Calculated properties

compound, space group, theory, remark, mixing energy relative to CsRbLiSb and CsRbLiBi in the P21/m structure [meV atom⁻¹]
Cs2Rb2Li2BiSb, Pm, HSE06, doubtful: it includes the strain energy of another functional's geometry, 0.264